4H-carborundum, point defect Fe<sub>Si</sub>, 4H polytype, charge 0, spin 2, on the hexagonal site of Si, about Cs symmetry, nucleus: C with 3 Si at 1.85 to 1.86 Å and 1 Fe at 1.98 Å, 1.98 Å from the atom with the most spin by PBEsol on HSE06 geometries => isotropic ¹³C hyperfine coupling constant 4.30 MHz, b(¹³C) (where A∥ = a + 2b) 3.85 MHz, spin density integrated over the atom's Voronoi cell 0.184 electrons